First-principles data

| Crystal | Symmetry | System | Method | Remark | Result |
|---|---|---|---|---|---|
| Cu3Au-type CrPt3 | - | Ir dopant on a Cr site, 1 out of 8 | PBEsol | doubtful | substitutional energy 1.7 eV |
| cubic HfS2 (hafnium(IV) sulfide) | #227 | neutral Hf vacancy, 24-site supercell, μ_S at the S-rich limit | PBEsol | doubtful: the cell, or its vacuum, may be too small for this result | formation energy E_f 2.6 eV |
| Li4SnSiS6 | P1 | - | PBEsol | - | alloy formation enthalpy from the Cc parent compounds Li2SiS3 and Li2SnS3 2.039 meV/atom |
| orthorhombic CaVO3 (1 0 0) surface | - | 5.3 Å thick | PBEsol | - | E_vac − EF 2.8 eV |